DFT results

Bi3IrO7 [P-1], neutral Ir vacancy, site 1b at 0 0 0.5, Ir-rich by r2SCAN meta-GGA (remark: ends as Bi on Ir's site beside a vacancy of Bi) => ΔM_tot 1.2 μ_B
Cs4AsBr [C2/c, monoclinic] by r2SCAN+rVV10 shifted to the HSE06 gap => direct absorption coefficient at 589 nm 11 per μm
Sc3Zr3FeSb2 [P-62m, hexagonal] by r2SCAN + spin-orbit coupling => orbital moment μL of Fe for spins parallel to the c axis 0.058 μ_B, μ_orb of Fe (spins ∥ a) 0.041 μ_B
MgBeSe2 [Cm, monoclinic] by r2SCAN meta-GGA => root-mean-square displacement of magnesium atoms along a at 298 K 0.113 angstrom, root mean square displacement (RMSD) of Mg along the crystallographic b axis at 298 K 0.112 angstrom, Mg c-axis RMS displacement at 298 K 0.105 angstrom, root-mean-square displacement of beryllium atoms along a at 298 K 0.102 angstrom, root mean square displacement (RMSD) of Be along the crystallographic b axis at 298 K 0.109 angstrom, Be c-axis RMS displacement at 298 K 0.105 angstrom
BiOI monolayer supported on Sb(01-12) by r2SCAN+rVV10 with HSE06 band edges (remark: this method failed a lab check: a barrier's change between two contacts, against spectra) => n-type Schottky barrier height -0.374 eV
FeOF [Pnma] by r2SCAN meta-GGA => Néel transition temperature 381 K, mean-field ordering temperature 883 K [lab value: FeOF (P42/mnm): Néel temperature = 315 K]
Sr2Au6SiAs [Pmmn] by r2SCAN meta-GGA => asymmetry parameter η of the Si EFG tensor 0.00
RbAuBr6 [P-1, triclinic], Au-197 Moessbauer spectrometry by r2SCAN+rVV10 => quadrupole splitting ΔEQ of Au 0.70 mm/s, main component Vzz of the EFG tensor at Au 5.76 ×10²¹ V/m², asymmetry parameter η of the Au EFG tensor 0.97
Bi3AsTe6 [R3m, rhombohedral], electron carriers by HSE06 + spin-orbit coupling => peak thermoelectric power factor per relaxation time at 300 K for a thermopower magnitude of 100 μV/K or more 2.0 ×10¹⁰ W/(m K² s), peak thermoelectric power factor per relaxation time at 900 K for a thermopower magnitude of 100 μV/K or more 13 ×10¹⁰ W/(m K² s)
La3Ir2B2N3 [I4/mmm, tetragonal] by r2SCAN meta-GGA => magnitude of e²qQ/h at the B site 1.17 MHz, max. NQR freq. (B) 0.587 MHz
AuInZrTe3 [P21/m] by r2SCAN+rVV10 => main component Vzz of the EFG tensor at Au 4.05 ×10²¹ V/m², asymmetry parameter η of the Au EFG tensor 0.42, magnitude of e²qQ/h at the Au site 53.6 MHz, max. NQR freq. (Au) 27.6 MHz
Sr2ErNpN4 [P2/m, monoclinic] by r2SCAN shifted to the HSE06 gap (remark: 4f levels left out) => computed blueshift of the absorption onset from the bandgap 0.10 eV, direct-transition absorption onset at α = 10 × 10⁴ cm⁻¹ 2.66 eV, direct absorption coefficient at 589 nm 4.6 per μm, maximum theoretical PV efficiency for a 0.5-micrometer-thick absorber (direct absorption only) 27.5 %
Ba2Ge [Pnma, orthorhombic] by HSE06 + spin-orbit coupling => thermopower S (undoped, b direction, 900 K) 5 μV/K
Ba4Hf3O10 [I4/mmm], Ba on Hf's site, site 4e at 0 0 0.14, in the growth that favours it most by r2SCAN with HSE06 band edges (remark: further charges may be stable) => defect formation energy E^f for a mid-gap Fermi level 2.68 eV
cubic boron arsenide, substitutional C impurity at the As site adjacent to a substitutional Be impurity at the B site by HSE06 hybrid DFT => association energy (p-type limit, EF = Ev, positive means attraction) 0.46 eV, association energy (neutral defects, positive means attraction) 0.46 eV
LaIrSn5 [P4/mmm, tetragonal], Ir-193 Moessbauer spectrometry by r2SCAN meta-GGA => quadrupole splitting ΔEQ of Ir 0.57 mm/s, main component Vzz of the EFG tensor at Ir 3.70 ×10²¹ V/m², asymmetry parameter η of the Ir EFG tensor 0.00